Task: estimate the DFT-r2SCAN result for SrYPt4Si4 (P4mm).
Answer: mean Bader basin volume (Sr) 16.5 Å³, mean Bader basin volume (Y) 14.9 Å³, mean Bader basin volume (Pt) 24.1 Å³ and mean Bader basin volume (Si) 12.4 Å³

Task: estimate the r²SCAN+rVV10 result for C3H9IN6O (P-1).
Answer: quadrupole coupling size (I) 102 MHz and highest NQR line (I) 28.7 MHz

Q: What does DFT-r2SCAN give for CsTl2Cu2F7 (Immm)?
A: The volume is 16 Å³ per atom.

Task: estimate the r²SCAN+U result for RbCaUBr6 (P-31c).
Answer: distance to the next valence band of its spin 0.00 eV and distance to the valence top of the other spin 2.54 eV

Task: estimate the DFT-r2SCAN result for Ti2CuSb3 (P-4m2).
Answer: elastic constant (C11) 163 GPa, elastic constant (C12) 80.8 GPa, elastic constant (C13) 65.1 GPa, elastic constant (C33) 162 GPa, elastic constant (C44) 47.3 GPa and elastic constant (C66) 94.1 GPa

Task: estimate the DFT-r2SCAN result for TiWMn (Cmcm).
Answer: calculated band gap 0.0 eV

Q: What does DFT-r2SCAN give for CaNiGa (P4/nmm)?
A: The resistivity times mean free path along worst axis is 26.0 ×10⁻¹⁶ Ω m².

Task: estimate the r²SCAN+U shifted to the HSE06 gap result for Na2CuCoF6 (P21/c).
Answer: refractive index at long wavelengths 1.49, electronic permittivity 2.21, refractive index at 589 nm 1.51, birefringence at long wavelengths 0.034, birefringence at 589 nm 0.037 and Abbe number 32

Task: estimate the DFT-r2SCAN result for La2RhCu3Ge4 (P-4m2).
Answer: resistivity times mean free path along worst axis 21.5 ×10⁻¹⁶ Ω m²

Q: What does r²SCAN shifted to the HSE06 gap give for YMnInS3 (Pnma)?
A: The refractive index at 589 nm (along a) is 3.31, the refractive index at 589 nm (along b) is 3.49 and the refractive index at 589 nm (along c) is 3.80.

Task: estimate the r²SCAN+rVV10 result for NaAgSnBr6 (P312).
Answer: mean electron mass 0.53 electron masses

Q: What does DFT-r2SCAN give for YNi4Ag (F-43m)?
A: The interband ε2 (0.5 eV) is 83, the interband ε2 (0.75 eV) is 54, the interband ε2 (1 eV) is 48, the interband ε2 (1.25 eV) is 37, the interband ε2 (1.5 eV) is 34 and the interband ε2 (2 eV) is 22.

Task: estimate the r²SCAN+rVV10 result for La2TeI2 (R-3m).
Answer: width of hyperbolic range 0.95 eV and mean interband ε2 from 800 to 2500 nm 3.9

Q: What does DFT-r2SCAN give for CaPdZn3 (Cmcm)?
A: The nearest neighbours (Pd–Zn) is 2.46 Å and the nearest neighbours (Ca–Zn) is 3.08 Å.

Task: estimate the DFT-r2SCAN result for Nb3CoB7 (Cmcm).
Answer: volume 9 Å³ per atom

Task: estimate the DFT-r2SCAN result for LaPt2GaSi (P4/nmm).
Answer: bulk modulus 142 GPa

Task: estimate the DFT-r2SCAN result for FePt15Zn4 (P4/mmm).
Answer: field gradient Vzz (Fe) 0.45 ×10²¹ V/m² and field gradient's asymmetry (Fe) 0.00

Q: What does r²SCAN+rVV10 give for C15H10AgN5O4 (P21)?
A: The field gradient Vzz (Ag) is 12.1 ×10²¹ V/m² and the field gradient's asymmetry (Ag) is 0.76.

Task: estimate the r²SCAN+rVV10 result for Sr3Sb2Te2S4 (R-3m).
Answer: energy of formation -1.4 eV per atom

Q: What does DFT-HSE06 give for Rb3AgMo2O8 (P-3m1)?
A: The calculated band gap is 5.0 eV.

Q: What does DFT-r2SCAN give for Pt3Sn2Ge2 (C2/m)?
A: The states at the Fermi level per eV per atom of its element (Pt 5d) is 0.16, the states at the Fermi level per eV per atom of its element (Sn 5s) is 0.046, the states at the Fermi level per eV per atom of its element (Sn 5p) is 0.45, the states at the Fermi level per eV per atom of its element (Ge 4s) is 0.053 and the states at the Fermi level per eV per atom of its element (Ge 4p) is 0.25.

Task: estimate the DFT-r2SCAN result for GaAm3O6 (Cmc21).
Answer: volume 15 Å³ per atom

Q: What does DFT-r2SCAN give for Sc2Rh4GaGe (P4/mmm)?
A: The plasma frequency is 3.62 eV, the rms Fermi velocity is 3.73 ×10⁵ m/s, the resistivity times mean free path is 15.7 ×10⁻¹⁶ Ω m², the lowest plasma frequency is 2.80 eV, the highest plasma frequency is 3.97 eV and the resistivity times mean free path along best axis is 12.9 ×10⁻¹⁶ Ω m².

Q: What does r²SCAN+rVV10 give for CsAu2AsSe4 (I222)?
A: The electron mass (along c) is 0.85 m_e, the electron mass (along b) is 1.0 m_e and the electron mass (along a) is 1.4 m_e.